Simulation summary

formula; case; functional; carbon-13 contact hyperfine coupling [MHz]; axial component b of the carbon-13 hyperfine tensor (A∥ = a + 2b) [MHz]; atomic spin population (Voronoi partitioning) [electrons]; net s-electron spin within the atom's projector augmented-wave sphere [electrons]; N_p↑ − N_p↓ in the atom's PAW sphere [electrons]
4H-SiC; S_C-Ti_Si complex, 4H polytype, charge 0, spin 1, on the quasi-cubic site of C and the quasi-cubic site of Si, about C3v symmetry, nucleus: C with 4 Si at 1.87 to 1.89 Å, 4.06 Å from the atom with the most spin, mean of 6 alike; HSE06; 6.06; 0.45; 0.008; 0.002; 0.003